Computed values

1. restructured a-SiO2 with F after adsorption of 4.1 HF molecules per nm², reaction HF(g) → HF(surface, split or whole), 1.45 nm² cell: rev-vdW-DF2//r²SCAN+rVV10 (remark: not checked against measurements; a rebuilt layer, which a real surface needn't reach; one patch of a glass that a learned potential made) mean ΔE_rxn from zero up to this coverage -0.68 eV, avg. reaction energy, initial coverage 2.8 nm⁻², final coverage as stated -0.66 eV
2. amorphous InGaZnO4 of low density (4.75 g/cm³), O atom (bonded to 3 Ga; 2.63 Å from the defect) at an O vacancy holding one H (charge -1; as H on metal; the missing O was bonded to 2 In and 1 Ga; nearest metals Ga at 1.8 Å, In at 2.2 Å, Zn at 2.7 Å, Ga at 3.0 Å and In at 3.2 Å): r2SCAN (remark: not checked against measurements; a learned potential made the glass; it may ionize in a larger cell; metals trap two of the electrons, and in HSE06 such forms are almost never as stable as charge +1; without the cell's charged background, about 0.2 eV higher per unit of positive charge; with the core hole its sign may differ) initial-state chemical shift of the O 1s binding energy from its mean in the defect-free film 0.66 eV, O 1s binding energy shift without final-state effects, relative to the same atom in the absence of the defect -0.10 eV